Calculated properties

rhombohedral InGaZnO4 (R3m) with Mn substituting for 11.1% of the Ga (1.4×10²¹ dopants per cm³), Ga and Zn in separate layers, periodic neutral dopants, undoped r2SCAN lattice, site symmetry m | DFT (r2SCAN) (remark: not checked against measurements; the cell's shape limits the site symmetry) | mean nearest-neighbor distance of Mn: 1.944 Å | shortest nearest-neighbor distance of Mn: 1.907 Å | longest nearest-neighbor distance of Mn: 1.966 Å | displacement of Mn from the lattice site: 0.00 Å | mean nearest-neighbor distance of the replaced atom in the undoped host: 1.932 Å